Calculated properties

F⁻-induced Sn–O bond scission in the SnO2 model cluster Sn(OH)3-OSn(OH)3 in water, no further explicit waters, etchant at 1 mol/L, an alternative to the lowest path found, a path on which the metal first binds the new group | ωB97M-V/SMD//B3LYP-D4 (remark: this method missed its lab check; the metal has fewer neighbors than in many solids, so may react far more easily than its film; the metal may hold too few waters; with so few waters the barrier may be far off; ωB97M-V's barriers on metals are below measured ones; forms with a further bridge, which can be much lower, were left out) | Δ‡G at 25 °C (greatest increase from the reactants or any preceding local minimum) 113.4 kJ/mol
Ni(C2H4)Cl(ads) → NiCl(ads) + C2H4(ads) on NiAl(100) with Al termination | RPBE//rev-vdW-DF2 | activation energy from the adsorbed reactant 0.58 eV
Gd- and F-doped o-ZrO2 (Pca2₁), Gd on 12.5% of cation sites and F on 6.25% of anion sites, zero pressure, single Zr28Gd4O60F4 SQS realization, uniform (no nucleation or domain walls) switching via Pbcm with through-plane O displacement past the cations | HSE06 on r2SCAN+rVV10 geometries (remark: 4f levels left out) | computed E_gap (at the transition state) 5.38 eV
(111)-oriented germanium in which every top surface atom carries one H atom, etch step (*Ge)GeH3 → *GeH + GeH2(g) (GeH2 leaving; once the site has reacted with 2 H2), A_cell = 1.25 nm² | HSE06-D3(BJ)//r2SCAN+rVV10 (remark: its k-points omit Γ, so the gap may be too wide) | computed band gap of the thin slab before the reaction step, including surface states 1.88 eV | slab HOMO energy vs. vacuum before the reaction step -4.91 eV | lowest unoccupied level of the slab relative to the vacuum level before reaction -3.04 eV
amorphous indium zinc oxide with an atomic In:Zn ratio of 1:5, Zn atom (bonded to 4 O; 3.56 Å from the defect) at an O vacancy holding one H (charge -1; as H on metal; the missing O was bonded to 1 In and 3 Zn; nearest metals Zn at 1.6 Å, Zn at 1.9 Å, In at 2.1 Å, Zn at 2.5 Å and Zn at 3.1 Å) | DFT (r2SCAN) (remark: not checked against measurements; a learned potential made the glass; it may ionize in a larger cell; metals trap two of the electrons, and in HSE06 such forms are almost never as stable as charge +1; without the cell's charged background, about 0.2 eV higher per unit of positive charge; with the core hole its sign may differ) | initial-state chemical shift of the Zn 1s binding energy from its mean in the defect-free film -0.31 eV | initial-state zinc 1s core-electron binding energy minus that of the same atom without the defect -0.04 eV
interstitial H near the HfO2/Ge(001) interface, 0.4 Å into the Ge from interface 2, the lower (001) face of Ge against HfO2, bonded to 1 O at charge +1, bonded to 1 O at charge -1 | TASK (remark: one site in one model; includes a wider rearrangement of the stack; the H stays a proton, with its electrons on the stack's own atoms; its depth differs with its charge; the same calculation in HSE06 missed its lab check) | +1/-1 trap level above the germanium valence band edge 0.72 eV
surface reaction Ir(hfac)(CO)2* -> Ir(CF3C(O)CC(CF3)O)(CO)2* + H* over the (211) facet of Ir precovered with 5.5 CH3 per nm², 1.82 nm² cell, hfac: hexafluoroacetylacetonate | harmonic transition-state theory on r2SCAN+rVV10//rev-vdW-DF2 (remark: the same calculation in rev-vdW-DF2 missed its lab check on clean surfaces' barriers; may be too fast, as any rise to the separated fragments isn't counted) | log10 k_fwd (s⁻¹) at 200 °C 5.2 | log10 k_fwd (s⁻¹) at 300 °C 6.6 | log10 k_fwd (s⁻¹) at 400 °C 7.7 | log10 γ (reaction probability per gas-phase collision with the surface, no blocking by the layer, 300 °C) 0.0
H diffusion into the Al-terminated θ-CuAl2(001) surface, H areal density 1.4 nm⁻², initial state: most stable surface site, final state: most stable subsurface site no deeper than 2.15 Å | r2SCAN+rVV10 on rescaled rev-vdW-DF2 geometries (remark: not checked against measurements) | overall classical barrier height (ZPE excluded) 0.93 eV
monoclinic HfO2(001) on amorphous SiO2, O atom (bonded to 2 Hf at 1.90 to 1.92 Å with an angle of 141°; 2.7 Å from the defect's centre; 0.7 Å into the monoclinic HfO2 from the interface) at an O vacancy (charge 0; 3.4 Å into the monoclinic HfO2 from the interface) in a stack | hybrid DFT (HSE06) (remark: one small model of the interface) | IAO atomic charge of oxygen in the electronic ground state -0.67 e
amorphous InGaZnO4 of low density (4.75 g/cm³), Ga atom (bonded to 4 O; 3.05 Å from the defect) at an O vacancy with one H 4.1 Å away (charge +1; as H on metal; the missing O was bonded to 2 Ga and 1 Zn; the metals nearest to the vacant site are Zn at 2.0 Å, Ga at 2.5 Å, Ga at 3.3 Å, In at 3.6 Å and In at 3.7 Å) | HSE06 on r2SCAN geometries (remark: such values missed their lab check; a learned potential made the glass; includes a lasting rearrangement of the glass) | gallium-71 quadrupolar coupling C_Q -10.0 MHz
cleavage of RuCl4* into RuCl3* and Cl* on CsCl-structured RuSi(110) with Ru/Si termination and 6.2 preadsorbed Cl per nm², slab cell with a surface area of 0.97 nm² | rev-vdW-DF2 (remark: this method missed its lab check on clean surfaces' barriers; the saddle has no imaginary mode on a rigid slab; the surface itself rearranges; the layer rearranges into a higher form than its reference, and a lower one may exist; the search may have missed a lower arrangement of the layer) | change in transition-state energy from the clean surface, with both energies relative to the gas 1.96 eV
Si(100)-(2×1), with one H on each dimer atom, band of the symmetric C-H stretch of CH2 bonded to two C (one mode per cell) at the reacting site after the step Si-H* + Ru(EtCp)(dmpd) → Si-Ru(EtCp)* + Hdmpd (dmpd = 2,4-dimethylpentadienyl), 1.2 nm² cell | DFT (PBEsol) (remark: the product may have lower forms) | average length of the bonds undergoing the stretching vibration 1.110 Å